Computed values

## RbFeV2O7 (P2/c, monoclinic)
PBE+U results
magnetic moment: 0.00 μ_B/atom

## KCrO2 (C2/m)
rSCAN results
maximum atom-resolved spin moment: 2.825 μ_B